monoclinic TaNbP2 (0 1 0) (Pc, No. 7), 14.1 Å film | rev-vdW-DF2 | electron work function 4.2 eV
monoclinic SnPtS2Se2 (C2/m, No. 12), two-dimensional crystal, 1 layer | PBE (remark: doubtful: it includes the strain energy of another functional's geometry) | formation enthalpy -0.3 eV/atom
tetragonal Zr3TiO8 (I-42m, No. 121), neutral vacant oxygen site (4-fold site), 24-atom cell | PBEsol (remark: doubtful: the result may have an error that comes from the set-up or the analysis) | average nearest-neighbor outward relaxation at the defect site -0.141 Å
triclinic MgZn3Cl8 (P1, No. 1), substitutional sulfur on the chlorine site (site 4 of 8), 1 in 16 | HSE06@PBE | computed largest Eg near the Fermi energy 2.884 eV | computed energy of the lowest unoccupied state relative to the highest occupied state 2.320 eV | total magnetic moment per cell 1 Bohr magnetons | highest spin magnetic moment among all atomic sites 0.460 Bohr magnetons
monoclinic In2GaAlN4 (0 1 0) (Cm, No. 8), 8.4 Å film | HSE06@PBE | electron affinity χ 4.3 eV
tetragonal tricobalt tetrasulfide (Co3S4) (I41/amd, No. 141), neutral native cobalt interstitial, 28-atom cell, Co-rich | PET-OMat-S (machine-learned potential) | defect formation energy 0.4 eV
cubic Sr7Ca (Fm-3m, No. 225) | PBE | compression modulus 13 GPa
tetragonal Mo3MnAl2 (P4mm, No. 99) | revTPSS | DOS near EF (about ±0.4 eV) 0.680 states/eV per atom
trigonal MnAsPO6 (P312, No. 149) | PBEsol | highest spin magnetic moment among all atomic sites 4.206 Bohr magnetons | E_mix (ref. MnP2O6 and MnAs2O6, both P-31m) 15.58 meV per atom
2H-silicon carbide | LDA | computed energy band gap 2.2 eV; vs expt.: band gap 3.2 eV (2H)
trigonal AuAg2 (10-11) (P-3m1, No. 164), 9.6 Å film | PBE | computed energy band gap 0.0 eV
ZrSnSe4 (C2/m) | r2SCAN+rVV10 (remark: doubtful: it includes the strain energy of another functional's geometry) | formation enthalpy -0.9 eV/atom
rhombohedral MgZnO2 (11-20) (R-3m, No. 166), 6.0 Å film | PBE (remark: doubtful: it includes the strain energy of another functional's geometry) | specific surface energy 1.9 J/m2
cubic Ba2ZrSnO6 (Fm-3m, No. 225), substitutional titanium on the tin site, 1 in 4 | vdW-DF-C09 (remark: doubtful: it includes the strain energy of another functional's geometry) | substitution energy -4.9 eV
B1 zinc oxide | optB88-vdW | aggregate compressional wave velocity VP 6.950 km/s | polycrystalline shear wave velocity 3.684 km/s | elastic-constant Debye temperature TD 570.0 K; vs expt.: ZnO (P63mc): Debye temperature 416 K; ZnO (wurtzite, P63mc): transverse speed of sound 2945 m/s; ZnO (zincite, P63mc): longitudinal speed of sound 6.4 km/s
CaAl2Si2 (P-3m1) | MACE-MPA-0 (machine-learned potential) | formation enthalpy -0.3 eV/atom
tetragonal LiBeAs (1 0 0) (P4/nmm, No. 129), 5.6 Å film | LDA | VBM depth below vacuum 4.5 eV
cubic Nb6AlGa (Pm-3, No. 200), substitutional lead on the gallium site, 1 in 4 | r2SCAN | DOS near EF (about ±0.4 eV) 1.151 states/eV per atom
Si2C3, (001) film, about 8 Å thick, with Ge for the outermost Si | PBEsol | mean NN distance 1.660 Å | thickness between the outermost atoms 8.704 Å | nearest-neighbour separation between a substitutional atom and the host film 2.234 Å
orthorhombic Hf2TaC3 (0 1 0) (Immm, No. 71), 9.1 Å film | r2SCAN | computed energy band gap 0.0 eV
monoclinic LaYNb2O8 (C2, No. 5), neutral lanthanum on the niobium site (site 2 of 2), 24-atom cell | PBEsol | average nearest-neighbor outward relaxation at the defect site 0.392 Å | maximum displacement of a host atom from its unrelaxed position 0.571 Å
delafossite InCuO2 (10-10) (R-3m, No. 166), 4.8 Å film | PBE | specific surface energy 1.3 J/m2
cristobalite-like germanium diselenide (I-42d, No. 122) | PET-OMat-S (machine-learned potential) | average volume per atom 30 Å^3/atom
monoclinic Hf4TiC5 (1 0 0) (C2/m, No. 12), 4.6 Å film | PBEsol | electron work function 4.0 eV